Calculated properties

Calculations on MoTa4C4 in I4/m, #87 with r²SCAN yield a volume of 12 Å³/atom.
With HSE, we obtain for AgCdO2 in P-1 a volume of 14 Å³/atom.
With r²SCAN, we obtain for CrTiC2 in R-3m, #166 a volume of 9 Å³/atom.
Calculations on AlPd2Y2 in C2/c, #15 with r²SCAN yield a volume of 21 Å³/atom.